Calculated properties

Q: What does r2SCAN give for Fe migration by the vacancy mechanism in TaN (P-62m) (on Ta's site, paired with a vacancy of Ta)?
A: The q_Bader(Fe) at the transition state is 0.77 e, the m_Fe at the TS is 2.98 Bohr magnetons, the relaxation volume at the saddle point is 3.1 Å³ and the minimum Fe-N distance at the transition state is 1.93 angstrom.

Q: What does r2SCAN give for Fe_i diffusion in hexagonal HfB2 (P6/mmm) (remark: a structure wasn't relaxed in its final electronic state)?
A: The q_Bader(Fe) at the transition state is -0.35 e, the m_Fe at the TS is 0 Bohr magnetons, the relaxation volume at the saddle point is 17.5 Å³, the minimum Fe-B distance at the transition state is 1.95 angstrom and the minimum Fe-Hf distance at the transition state is 1.98 angstrom.

Q: What does r2SCAN give for interstitially incorporated Fe in amorphous InGaZnO4 (total charge +3, sample mean over the set of cells) (remark: a learned potential made the glass)?
A: The Bader net charge qB of Fe at the top of the migration barrier is 1.75 e, the total spin moment at the transition state (TS) of the hop is 5 Bohr magnetons, the closest-atom distance from Fe in the transition-state configuration for migration is 1.82 angstrom and the distortion energy of the amorphous matrix at the saddle point for migration is 6.58 eV.

Task: estimate the r2SCAN result for Fe on N's site in NbN (P-6m2).
Answer: Fe Bader charge -0.55 e, μ(Fe) 1.42 Bohr magnetons, relaxation volume ΔV_rel 10.5 Å³, shortest iron-niobium distance 2.34 angstrom and shortest iron-nitrogen distance 2.92 angstrom

Task: estimate the r2SCAN result for interstitially incorporated Fe in amorphous Al2O3 (total charge +2, sample mean over the set of cells) (remark: a learned potential made the glass).
Answer: Bader net charge qB of Fe at the initial site of the migration path 1.39 e, initial-state total magnetic moment for migration 4 Bohr magnetons, nearest-neighbour distance of Fe in the initial state of migration 1.91 angstrom and distortion energy of the amorphous matrix in the initial state of migration 2.50 eV

Task: estimate the r2SCAN result for Fe_i diffusion in orthorhombic RhSi (Pnma) (b is the shortest and c the longest lattice vector).
Answer: Bader charge on Fe in the most stable configuration -0.45 e, magnetic moment of the iron atom in the minimum-energy configuration 2.00 Bohr magnetons, relaxation volume in the lowest-energy state 14.5 Å³, nearest iron-silicon separation in the lowest-energy state 2.14 angstrom and nearest iron-rhodium separation in the lowest-energy state 2.45 angstrom

Task: estimate the r2SCAN result for vacancy-mediated migration of iron in orthorhombic TiSi (Pnma) (on the Ti site, paired with a V_Ti, axes b < c < a).
Answer: q_Bader(Fe) at the transition state 0.29 e, m_Fe at the TS 2.61 Bohr magnetons, relaxation volume at the saddle point 1.1 Å³, minimum Fe-Si distance at the transition state 2.49 angstrom and minimum Fe-Ti distance at the transition state 2.86 angstrom